First-principles data

| Formula | Space group | System | Theory | Calculated band gap [eV] |
|---|---|---|---|---|
| LiHg2InS4 | Pmn21 | - | HSE06 hybrid DFT | 1.84 |
| Cr2Rh3Zn | P4/mmm | - | v2-sregTM | 0.00 |
| Hf2CoSn | P2_1/m | (010)-oriented surface, film thickness 5.4 Å | r2SCAN meta-GGA | 0.00 |
| CsK2Au2 | Cmc21 | (100) surface, 7.7 Å film | HSE12s | 0.00 |
| SrAl2As2 | P63/mmc | (11-20) surface, 8.0 Å film | r2SCAN meta-GGA | 0.46 |
| La2Ni2Ga | P4/mbm | - | DFT (PBEsol) | 0.00 |
| Ni3Ge | - | (100) film, about 9 Å thick, with Pd for the outermost Ni | r2SCAN meta-GGA | 0.00 |
| Sc2GaAl2N5 | F222 | - | HSE06 hybrid DFT | 3.27 |